First-principles data

Q: What does GLLB-SC give for chalcopyrite GaLiTe2?
A: The theoretical band gap is 2.81 eV.
Experiment gives it a band gap of 2.31 eV (chalcopyrite).

Task: estimate the DFT-PBE result for HgSr in Pm-3m, #221.
Answer: bulk modulus 28 GPa

Q: What does DFT (r2SCAN) give for KLaZr2O6 in Amm2 (remark: doubtful)?
A: The mean electron mass is 0.71 m_e.

Task: estimate the PET-MAD-S 1.6 (machine-learned potential) result for ScInN2 in R-3m (+4.5% uniaxial strain along [1-100], other dimensions held).
Answer: energy relative to the unstrained cell 26.60 meV/atom and uniaxial stress, positive in tension 15.31 GPa

Task: estimate the DFT-PBEsol result for BaNa4CS in P-6m2, #187.
Answer: density of states within about 0.2 eV of the Fermi level 0.319 states/eV per atom

Task: estimate the PBE+D3 result for Zn2PbMgTe4 in P-4m2, #115 (at the lattice parameters of MgCdZn2Te4).
Answer: theoretical band gap 1.04 eV

Task: estimate the PW91 result for a two-dimensional structure of C (uniaxial strain εyy = -0.5%, y in-plane and ⊥ shortest lattice vector).
Answer: lowest optical phonon at the zone centre (negative if imaginary) 813.9 cm⁻¹

Task: estimate the MACE-MPA-0 (machine-learned potential) result for GaInN2 in P3m1, #156.
Answer: shear modulus (Hill average) 62.04 GPa, Young's modulus (Hill average) 158.2 GPa, elastic constant C11 191.8 GPa, elastic constant C12 70.99 GPa, elastic constant C13 65.05 GPa and elastic constant C33 278.9 GPa

Task: estimate the revTPSS result for MnP-type NiSi in Pnma (remark: doubtful: it includes the strain energy of another functional's geometry).
Answer: energy of formation -0.58 eV/atom
In the lab, it shows a formation enthalpy of -20.6 kcal/mol (298 K).

Q: What does DFT (LDA) give for Nb in Fm-3m, #225?
A: The density of states within about 0.2 eV of the Fermi level is 1.468 states/eV per atom and the mean Fermi velocity is 5.262 10⁵ m/s.

Task: estimate the vdW-DF2 result for rock-salt PbSe (at 4 GPa).
Answer: theoretical smallest direct gap 0.662 eV
In experiments on PbSe (rocksalt, Fm-3m) at ambient pressure, the smallest direct gap is 0.29 eV (300 K).

Q: What does DFT-PBE give for CsO in Immm?
A: The hole mass (harmonic mean over directions) is 1.996 m_e.